{"compound": "Ga8Te5Se2S", "space_group": "Pm", "method": "LDA", "remark": "doubtful: it includes the strain energy of another functional's geometry", "energy of mixing from Ga8Te5Se3 and Ga8Te5S3 in the Pm structure [meV/atom]": 1.767}